DFT results

HISS run on interstitial O atom in the vicinity of the a-HfO2/a-InGaZn4O7 interface, 0.3 Å into a-HfO2 from interface 2, q = +2: 1 O neighbours, q = -2: 1 Hf + 1 In + 1 Zn neighbours (remark: one site in one model; includes a wider rearrangement of the stack; not converged with the cell's size; its depth differs with its charge; the same calculation in HSE06 missed its lab check) finished: (+2/+1) charge transition level above the VBM of amorphous InGaZn4O7 = 1.08 eV
TASK run on interstitial Ga atom in the vicinity of the a-Al2O3/a-InGaZn4O7 interface, located 0.2 Å inside the amorphous Al2O3 layer from interface 1, coordinated by 4 O at charge +3 and by 3 O + 2 Zn at charge +1 (remark: one site in one model; includes a wider rearrangement of the stack; the defect moves or rebonds away from this site; not converged with the cell's size; its depth differs with its charge; the same calculation in HSE06 missed its lab check) finished: (+3/+1) charge transition level above the VBM of amorphous InGaZn4O7 = 1.96 eV